Li2MnV(PO4)2(OH)2 [P-1] / r2SCAN+U / average manganese spin moment with its induced spin polarisation included: 4 μ_B / average vanadium spin moment with its induced spin polarisation included: 2 μ_B
Ac2CoPuO8 [P-1] / r2SCAN+U / Co atomic magnetic moment μ(Co): 1.73 μ_B / Pu atomic magnetic moment μ(Pu): 1.02 μ_B
Ce1 Cl1 Cs1 S2 [P21/m, No. 11] / r2SCAN + spin-orbit coupling / SOC-induced valence-band spin splitting: 0.00 meV / coefficient α of the SOC-induced valence-band spin splitting: 0.00 eV Å / conduction-band spin splitting: 0.00 meV / spin-splitting strength α in the conduction band: 0.00 eV Å
S8 Ta5 [P312, No. 149] / r2SCAN+rVV10 / E_form: -1.2 eV per atom
Sb1 Si2 Te3 Y6 [C2/m, No. 12] / r2SCAN+rVV10 / luminous transmittance T_lum for a 10 nm thin film: 41 % / energy width ΔE of the hyperbolic window: 0.00 eV / avg. Im ε_inter for λ from 800 to 2500 nm: 4.0
Cd3 K2 P4 Sn1 [Cm, No. 8] / r2SCAN+rVV10 / Sn 5p electron count per atom (filled states): 2.3 / P 3p electron count per atom (filled states): 4.4 / band center ε_3p − EF of occupied P states: -2.32 eV
Li1 Pa1 Se2 [R-3m, No. 166] / r2SCAN meta-GGA / V/N: 23 Å3/atom
In5 Ti4 V2 [P2/m, No. 10] / r2SCAN meta-GGA / C46: 5.4 GPa